Substitutional strontium on the barium site (Sr_Ba) (8-fold site) in tetragonal Ba2Zr2O5 (P4/mmm) (1 in 8) was studied in DFT (PBEsol), where its computed largest energy gap near the Fermi level equals 1.991 eV and its computed occupied-unoccupied gap equals 0.000 eV.